Crystal & Symmetry & Method & Result \\
\hline
hexagonal Bi$_2$Ge$_3$O$_9$ & #176 & DFT (r2SCAN) & Pugh's ductility index (B/G) 1.43; longitudinal elastic wave velocity (v$_l$) 3.96 km s⁻¹; shear wave velocity 2.38 km s⁻¹; mean sound velocity v$_m$ 2.63 km s⁻¹; Debye characteristic temperature 318 K; minimum lattice thermal conductivity 0.80 W/m·K \\
monoclinic Zr$_2$TiNi$_4$As$_4$ & #6 & DFT (r2SCAN) & shear elastic modulus 73.1 GPa; Young's modulus 188 GPa; Poisson ratio 0.29; crystal density 7.44 g/cm^3; bulk modulus 145 GPa; universal anisotropic index 0.10 \\
orthorhombic Mg$_3$Rh$_8$B$_6$ & #69 & DFT (r2SCAN) & elastic modulus c$_{11}$ 335 GPa; elastic modulus c$_{12}$ 111 GPa; elastic modulus c$_{13}$ 103 GPa; elastic modulus c$_{22}$ 254 GPa; elastic modulus c$_{23}$ 112 GPa; elastic modulus c$_{33}$ 417 GPa \\
SrPt3Sn2 & P6/mmm & DFT (r2SCAN) & worst-axis resistivity scaling figure of merit ρ$_0$ × λ 18.0 ×10⁻¹⁶ Ω m² \\